{"formula": "SiCl2 adsorbed on Si-terminated CoSi2(111)", "xc": "RPBE//rev-vdW-DF2", "remark": "the same calculation in rev-vdW-DF2 missed its lab check", "adsorption energy E_ads (negative = bound) [eV]": -1.60, "formation energy w.r.t. HCl(g) + SiH4(g) + H2(g) [eV]": -1.68}
{"formula": "an isolated pair of neutral Si and Ag atoms", "case": "lowest electronic state found, relative to the separate atoms", "xc": "scalar-relativistic CCSD(T)", "remark": "not checked against measurements", "interaction energy ΔE_int at 0.2 Å [eV]": 11692.2, "interaction energy ΔE_int at 0.25 Å [eV]": 7180.3, "interaction energy ΔE_int at 0.3 Å [eV]": 4749.9, "interaction energy ΔE_int at 0.35 Å [eV]": 3312.0, "interaction energy ΔE_int at 0.4 Å [eV]": 2339.6, "interaction energy ΔE_int at 0.45 Å [eV]": 1674.3}
{"formula": "cyclo-CH2CH2CH2CHCH adsorbed on Ir(211)", "xc": "r2SCAN+rVV10//rev-vdW-DF2", "remark": "the same calculation in rev-vdW-DF2 missed its lab check", "adsorption energy E_ads (negative = bound) [eV]": -2.58, "energy of formation from CH4(g) and H2(g) [eV]": 2.84}
{"formula": "TiAlN2", "sg": "I41/amd", "case": "Cu migration by the vacancy mechanism, an ordered alloy, on N's site, paired with a vacancy of N", "xc": "PBEsol on r2SCAN geometries", "remark": "not checked against measurements", "solute–vacancy binding energy (positive = attractive) [eV]": 0.68}
{"formula": "face-centered cubic Al", "case": "substitutional Y atom", "xc": "GGA-PBEsol", "remark": "this method missed its lab check", "relaxation volume ΔV_rel [Å^3]": 16.2, "strain derivative of the formation energy under tensile biaxial strain in the (111) plane [meV/%]": -92, "strain derivative of the defect formation energy under uniaxial tension along [100] [meV/%]": -25}
{"formula": "cubic rocksalt (B1) Ga0.75Sc0.25N with 8.33% indium substitution on the cation sublattice", "case": "stress-free, one quasi-random Ga32Sc12In4N48 cell", "xc": "r2SCAN+rVV10", "mean net Bader charge of Ga [e]": 1.71, "mean net Bader charge of Sc [e]": 1.93, "mean net Bader charge of In [e]": 1.69, "mean net Bader charge of N [e]": -1.76}
{"formula": "MgO", "sg": "Fm-3m", "case": "K on Mg's site", "xc": "HSE", "remark": "a further charge may be stable; not checked against measurements", "highest stable charge state [e]": 0.00, "lowest stable defect charge state [e]": -1}
{"formula": "P substituting for one Ti atom at a depth of 1.3 Å in Al-terminated γ-TiAl(110)", "case": "indices of the four-atom cell", "xc": "rev-vdW-DF2", "P height above the topmost atoms of the clean surface [angstrom]": -1.13, "off-centre displacement of the phosphorus atom [angstrom]": 0.19, "closest phosphorus–titanium contact distance [angstrom]": 2.57, "closest phosphorus–aluminum contact distance [angstrom]": 2.74, "net Bader charge of P [e]": -1.60, "maximum host-atom displacement [angstrom]": 0.27}
{"formula": "tin cluster (n = 4) on a bare theta-phase TaN(0001) substrate with an tantalum-terminated surface", "case": "unreacted with the surface", "xc": "r2SCAN+rVV10", "remark": "this method missed its lab check; a larger cell may hold a lower, longer shape; the slab's magnetism may be an artefact", "energy of the heaped or upright form less the flat-lying form [eV]": 1.63}
{"formula": "ZB InP", "case": "P-site Si, in its lowest form at each charge", "xc": "HSE", "formation energy relative to the unstrained crystal at -1.5% hydrostatic volume strain, defect charge 0 [meV]": 34, "formation energy relative to the unstrained crystal at +1.5% hydrostatic volume strain, defect charge 0 [meV]": -35, "strain-induced change in formation energy of the defect in charge state 0, most favourable orientation, (001) biaxial strain of -2% [meV]": -23, "strain-induced change in formation energy of the defect in charge state 0, most favourable orientation, (001) biaxial strain of +2% [meV]": -110, "formation enthalpy change of the defect in charge state 0 with uniaxial loading along [110] to -1% strain, preferred orientation [meV]": -30, "formation enthalpy change of the defect in charge state 0 with uniaxial loading along [110] to +1% strain, preferred orientation [meV]": -28}
{"formula": "4H-CSi", "case": "Si-on-C antisite complexed with a C-site vacancy, 4H polytype, charge +2, on the C site with 4 Si at 1.89 Å, atom: C with 4 Si at 1.81 to 1.94 Å, 3.1 Å from the defect", "xc": "r2SCAN ΔSCF", "remark": "such values missed their lab check", "C 1s core-level shift relative to the same site in the perfect crystal [eV]": 1.08, "C 1s core-level binding energy shift relative to the average over C sites in the perfect crystal [eV]": 1.05, "C 1s initial-state CLS vs. the equivalent site in defect-free bulk [eV]": 1.17, "core-hole screening component of the carbon 1s XPS chemical shift vs. the same crystallographic site in the defect-free crystal [eV]": -0.09}
{"formula": "amorphous InGaZnO_x (In/Ga/Zn molar ratio 1/1/4)", "case": "Zn atom (bonded to 4 O; to 5 O without the defect; 2.30 Å from the defect) at interstitial H (charge +1; as a hydroxyl; nearest metals Zn at 2.3 Å, Ga at 2.5 Å, Zn at 2.5 Å, In at 2.6 Å and Zn at 2.9 Å)", "xc": "r²SCAN", "remark": "such values missed their lab check; a learned potential made the glass; includes a lasting rearrangement of the glass", "⁶⁷Zn NMR quadrupolar coupling parameter C_Q [MHz]": 19.1, "electric-field-gradient (EFG) asymmetry η": 0.89}